First-principles data

crystal & symmetry & method & result \\
\hline
Rb3KS2 & P-4m2 & r²SCAN+rVV10 & single-axis rms displacement u_rms (Rb, 298 K) 0.158 Å; single-axis rms displacement u_rms (K, 298 K) 0.166 Å; single-axis rms displacement u_rms (S, 298 K) 0.147 Å \\
Ca2As & I4/mmm & r²SCAN+rVV10 & single-axis rms displacement u_rms (Ca, 298 K) 0.112 Å; single-axis rms displacement u_rms (As, 298 K) 0.096 Å \\
ilmenite NiTiO3 & R-3 & r²SCAN+U & single-axis rms displacement u_rms (Ni, 298 K) 0.064 Å; single-axis rms displacement u_rms (Ti, 298 K) 0.061 Å; single-axis rms displacement u_rms (O, 298 K) 0.070 Å \\
Na5OsO6 & C2/m & r2SCAN meta-GGA & single-axis rms displacement u_rms (Na, 298 K) 0.117 Å; single-axis rms displacement u_rms (Os, 298 K) 0.064 Å; single-axis rms displacement u_rms (O, 298 K) 0.084 Å \\